First-principles data

| compound | system | functional | remark | result |
|---|---|---|---|---|
| the reaction (CH3)3CNH2* → CH3C(CH2)(CH3)NH2* + H* on Ir(111) precovered with 3.1 acac per nm² | 1.61 nm² cell, acac: acetylacetonate | harmonic transition-state theory on rev-vdW-DF2 | this method missed its lab check on clean surfaces' barriers; the layer rearranges into a higher form than its reference, and a lower one may exist; the layer has a lower arrangement that the search missed; the search may have missed a lower arrangement of the layer; may be too fast, as any rise to the separated fragments isn't counted | log10(k_f/s⁻¹) at 200 °C 7.1; log10(k_f/s⁻¹) at 300 °C 8.1; log10(k_f/s⁻¹) at 400 °C 8.8 |
| the reaction N2H4* → NH2NH* + H* on Mo(321) precovered with 6.3 Br per nm² | 1.11 nm² cell | harmonic transition-state theory on optB88-vdW//rev-vdW-DF2 | the same calculation in rev-vdW-DF2 missed its lab check on clean surfaces' barriers; the barrier may be too high, as the path starts above the reactants' lowest state | log10(k_f/s⁻¹) at 200 °C 6.4; log10(k_f/s⁻¹) at 300 °C 7.5; log10(k_f/s⁻¹) at 400 °C 8.3; log10 of the reverse rate constant in s⁻¹ at 300 °C, per site at unit coverages -0.2 |
| elementary step BH3* → BH2* + H* on Cl-covered Ru(0001) with 6.9 preadsorbed Cl atoms per nm² | 1.02 nm² cell | harmonic transition-state theory on RPBE//rev-vdW-DF2 | the saddle has no imaginary mode on a rigid slab; the saddle is mainly another motion than the bond's breaking | log10(k_f/s⁻¹) at 200 °C 11.6; log10(k_f/s⁻¹) at 300 °C 11.9; log10(k_f/s⁻¹) at 400 °C 12.0; log10 of the reverse rate constant in s⁻¹ at 300 °C, per site at unit coverages 9.3 |
| formation of Rh(1,5-COD)* and cyclo[C(CHCH3)CHCHCHCH]* from Rh(cyclo[C(CHCH3)CHCHCHCH])(1,5-COD)* on Rh(111) | cod: 1,5-cyclooctadiene | harmonic transition-state theory on rev-vdW-DF2 | this method missed its lab check on barriers; an adsorbate's ring lies on the surface, and has nearly left its metal | log10(k_f/s⁻¹) at 200 °C 12.8; log10(k_f/s⁻¹) at 300 °C 12.9; log10(k_f/s⁻¹) at 400 °C 12.9 |